In3AsP2 (Cc)
functional: r2SCAN+rVV10
electron density of states mass: 0.057 m_e
effective density of conduction states at 300 K: 3.4e+17 per cm³
distance to the next conduction band: 0.79 eV
hole mass: 0.47 m_e
hole density of states mass: 1.2 m_e
effective density of valence states at 300 K: 3.3e+19 per cm³